Computed values

Crystal; Space group; Method; Remark; Result
V3BC2; Cmcm; DFT (r2SCAN); -; B0 294 GPa
CrWO2Cl4; C2/m; r2SCAN+U+rVV10; -; ΔHf -1.56 eV atom⁻¹
TiTa3N4; Pm-3m; DFT (r2SCAN); -; total magnetic moment per atom 0.00 Bohr magnetons per atom
CdBr2Cl3; P1; r2SCAN+rVV10; -; cell volume per atom 27.9 Å³/atom
Cu3SnO5; C2/c; r2SCAN+U; -; cell volume per atom 11.8 Å³/atom
(11-22) Ti2Cu3Al surface; P63/mmc; DFT (r2SCAN); -; vacuum work function 4.16 eV
FeGa2Ge; P21/c; DFT (r2SCAN); -; ΔHf 0.02 eV atom⁻¹
CaZr2S3; P63/mmc; DFT (r2SCAN); -; ΔHf -1.97 eV atom⁻¹
MnFe2IrO6; C2/m; r2SCAN+U; -; ΔHf -1.47 eV atom⁻¹
ZnHfO3; R-3; DFT (r2SCAN); -; total magnetic moment per atom 0.00 Bohr magnetons per atom
Mn7Ti4O18; P3; r2SCAN+U; the magnetic order is undecided; "maximum local moment m_max 4.31 μB; magnetisation μ0M 0.48 T; energy by which FM order is favored over the best competing order -67 meV per magnetic atom"
Mn3FeGe3; Pm; DFT (r2SCAN); -; cell volume per atom 14.1 Å³/atom
ZrGaSi2; Imma; DFT (r2SCAN); -; total magnetic moment per atom 0.00 Bohr magnetons per atom
Cr3SiTe4; Cmmm; DFT (r2SCAN); -; "theoretical density 4.65 g cm⁻³; E_hull (compound itself excluded from the hull) 278 meV atom⁻¹; E_coh per atom 3.17 eV atom⁻¹; N(EF) 0.27 per eV per atom"
RuPd15Be16; Fm-3m; DFT (r2SCAN); -; B0 191 GPa
La2Co3O7; P21; DFT (r2SCAN); -; B0 111 GPa